DFT results

Cobalt at a substitutional site (Co_Ge) in diamond-cubic germanium (at the measured lattice, charge 0, spin 1/2, about C3v symmetry, nucleus: Ge with 4 Ge at 2.44 to 2.45 Å, 6.17 Å from the atom with the most spin, mean of 3 alike) was studied in r²SCAN on HSE06 geometries (remark: may be spin-contaminated; the isotropic part lacks core polarization), where its ⁷³Ge Fermi contact hyperfine interaction equals -11.9 MHz and its ⁷³Ge dipolar hyperfine constant T (A∥ = a_iso + 2T) equals -0.56 MHz.